Simulation summary

HSE06 run on Cs3MgBr5 (space group I4/mcm) finished: calculated min. direct gap = 5.19 eV
r2SCANh run on NaSrAlH6 (space group F-43m) finished: calculated min. direct gap = 3.79 eV, ρ = 2.37 g/cm^3, energy relative to the most stable decomposition products = 10 meV per atom
HSE06 run on ScAlSi2O7 (space group C2) finished: calculated min. direct gap = 6.65 eV
r2SCAN+U run on NiMn(BO3)2 (space group #148) finished: calculated min. direct gap = 2.25 eV
r2SCAN+rVV10 run on Tl2MnCr2O6 (space group #14) finished: calculated min. direct gap = 0.58 eV
HSE06 run on LiGaI3 (space group #11) finished: calculated min. direct gap = 3.34 eV
r2SCAN run on CsCuThS3 (space group #63) finished: calculated min. direct gap = 2.27 eV
HSE06 run on PbAl2GeO6 (space group #148) finished: calculated min. direct gap = 5.02 eV
HSE06 run on Ba2YInS5 (space group #36) finished: calculated min. direct gap = 2.71 eV
HSE06 run on FeTa2Se6 (space group #193) finished: calculated min. direct gap = 1.63 eV
r2SCAN run on lithium orthothioborate (Li3BS3) (space group #160) finished: calculated min. direct gap = 3.22 eV
HSE06 run on Si2OF6 (space group #148) finished: calculated min. direct gap = 9.50 eV
HSE06 run on strontium zinc tungstate (Sr2ZnWO6) (space group #14) finished: calculated min. direct gap = 4.77 eV, calculated electronic band gap Eg with SOC included = 4.49 eV
HSE06 run on potassium tetrafluoronickelate(II) (K2NiF4) (space group #139) finished: calculated min. direct gap = 6.35 eV, ρ = 3.31 g/cm^3
HSE06 run on RbKBi2O4 (space group C2) finished: calculated min. direct gap = 2.91 eV
HSE06 run on CsAgO (space group Cmcm) finished: calculated min. direct gap = 2.76 eV
r2SCAN+rVV10 run on α-BaZn2As2 (space group Pnma) finished: calculated min. direct gap = 0.47 eV
HSE06 run on cesium hexabromoniobate(V) (CsNbBr6) (space group #15) finished: calculated min. direct gap = 2.39 eV
PBE run on Li2CuMn3O8 (space group #12) finished: calculated min. direct gap = 0.33 eV
r2SCAN+U+rVV10 run on CrNbCl6 (space group C2) finished: calculated min. direct gap = 0.38 eV
HSE06 run on BaAu2O2 (space group #141) finished: calculated min. direct gap = 2.63 eV
PBE0 run on LuScF6 (space group #225) finished: calculated min. direct gap = 10.23 eV, ρ = 3.86 g/cm^3, energy relative to the most stable decomposition products = -1 meV per atom
HSE06 run on potassium lanthanum fluoride (KLaF4) (space group #166) finished: calculated min. direct gap = 8.73 eV
HSE06+D3 run on Bi2AlS4Br (space group #12) finished: calculated min. direct gap = 2.46 eV, ρ = 6.08 g/cm^3, energy relative to the most stable decomposition products = 10 meV per atom